DFT results

At the DFT-r2SCAN level, O at a vacancy of Cu near Cu on Al's site in Cu2Al3 [P-3m1] (replacing one 2d Al atom) shows an O offset from the closest perfect-lattice Cu site of 1.48 Å.